We ran r²SCAN on AgMgGe2O6 in No. 15 and found that its DOS effective mass md* of the conduction band is 11 m_0, its effective DOS Nc (T = 300 K) is 9.5e+20 per cm³, its CB1–CB2 separation within the CBM spin channel is 0.00 eV, its valence-band hole effective mass is 6.5 m_0, its hole density-of-states effective mass is 11 m_0 and its VB effective density of states at 300 K is 9.4e+20 per cm³.
When Na2MgNpSe4 in No. 10 is calculated with r²SCAN, the DOS effective mass md* of the conduction band is 8.5 m_0, the effective DOS Nc (T = 300 K) is 6.2e+20 per cm³, the CB1–CB2 separation within the CBM spin channel is 0.00 eV, the valence-band hole effective mass is 1.7 m_0, the hole density-of-states effective mass is 3.0 m_0 and the VB effective density of states at 300 K is 1.3e+20 per cm³.
When CrVWO6 in P-31c is calculated with r2SCAN+U, the DOS effective mass md* of the conduction band is 2.4 m_0, the effective DOS Nc (T = 300 K) is 9.4e+19 per cm³, the CB1–CB2 separation within the CBM spin channel is 0.52 eV, the ΔE from CBM to opposite-spin CBM is 0.70 eV, the valence-band hole effective mass is 3.0 m_0 and the hole density-of-states effective mass is 5.9 m_0.
We ran r²SCAN on MgB2O4 in No. 15 and found that its DOS effective mass md* of the conduction band is 0.58 m_0, its effective DOS Nc (T = 300 K) is 1.1e+19 per cm³, its energy offset of the second conduction band from the first is 0.90 eV, its valence-band hole effective mass is 3.8 m_0, its hole density-of-states effective mass is 10 m_0 and its VB effective density of states at 300 K is 8.1e+20 per cm³.
We ran r²SCAN on ZrO2 in Pnma and found that its DOS effective mass md* of the conduction band is 1.2 m_0, its effective DOS Nc (T = 300 K) is 3.2e+19 per cm³, its energy offset of the second conduction band from the first is 0.27 eV, its valence-band hole effective mass is 1.7 m_0, its hole density-of-states effective mass is 2.8 m_0 and its VB effective density of states at 300 K is 1.1e+20 per cm³.
We ran r²SCAN on NdPaO4 in No. 166 and found that its DOS effective mass md* of the conduction band is 6.3 m_0, its effective DOS Nc (T = 300 K) is 3.9e+20 per cm³, its energy offset of the second conduction band from the first is 0.03 eV, its valence-band hole effective mass is 1.9 m_0, its hole density-of-states effective mass is 6.2 m_0 and its VB effective density of states at 300 K is 3.9e+20 per cm³.
We ran r²SCAN on pyrochlore Y2Ti2O7 and found that its DOS effective mass md* of the conduction band is 1.7 m_0, its effective DOS Nc (T = 300 K) is 5.7e+19 per cm³, its energy offset of the second conduction band from the first is 0.00 eV, its valence-band hole effective mass is 1.3 m_0, its hole density-of-states effective mass is 5.2 m_0 and its VB effective density of states at 300 K is 3e+20 per cm³.
When BiInSe3 in Pnma is calculated with r2SCAN+rVV10, the DOS effective mass md* of the conduction band is 0.75 m_0, the effective DOS Nc (T = 300 K) is 1.6e+19 per cm³, the energy offset of the second conduction band from the first is 0.34 eV, the valence-band hole effective mass is 1.2 m_0, the hole density-of-states effective mass is 4.2 m_0 and the VB effective density of states at 300 K is 2.1e+20 per cm³.
We ran r2SCAN+rVV10 on Rb4ZnBi2 in No. 166 and found that its DOS effective mass md* of the conduction band is 0.22 m_0, its effective DOS Nc (T = 300 K) is 2.5e+18 per cm³, its energy offset of the second conduction band from the first is 1.66 eV, its valence-band hole effective mass is 3.0 m_0, its hole density-of-states effective mass is 9.5 m_0 and its VB effective density of states at 300 K is 7.3e+20 per cm³.
When SrPbCl4 in No. 141 is calculated with r2SCAN+rVV10, the DOS effective mass md* of the conduction band is 3.9 m_0, the effective DOS Nc (T = 300 K) is 1.9e+20 per cm³, the energy offset of the second conduction band from the first is 0.59 eV, the valence-band hole effective mass is 1.8 m_0, the hole density-of-states effective mass is 4.3 m_0 and the VB effective density of states at 300 K is 2.3e+20 per cm³.
When C10H11ClCuN4O in No. 2 is calculated with r2SCAN+rVV10, the DOS effective mass md* of the conduction band is 17 m_0, the effective DOS Nc (T = 300 K) is 1.7e+21 per cm³, the CB1–CB2 separation within the CBM spin channel is 1.59 eV, the hole density-of-states effective mass is 17 m_0, the VB effective density of states at 300 K is 1.8e+21 per cm³ and the spacing between the uppermost valence band and the next one of like spin is 0.14 eV.
We ran r²SCAN on CuSnIrS4 in Imma and found that its DOS effective mass md* of the conduction band is 0.48 m_0, its effective DOS Nc (T = 300 K) is 8.3e+18 per cm³, its energy offset of the second conduction band from the first is 0.28 eV, its valence-band hole effective mass is 0.84 m_0, its hole density-of-states effective mass is 1.9 m_0 and its VB effective density of states at 300 K is 6.6e+19 per cm³.